Calculated properties

formula; space group; theory; remark; energy difference ΔE vs. the rutile-type polymorph [meV per atom]
fluorite-type RuO2; -; DFT (PBE); doubtful: it includes the strain energy of another functional's geometry; 208.4
beta-MgH2; Pa-3; PET-OMat-S (machine-learned potential); -; 36.96
GeO2; P-3m1; PBE+D3; doubtful: it includes the strain energy of another functional's geometry; 137.8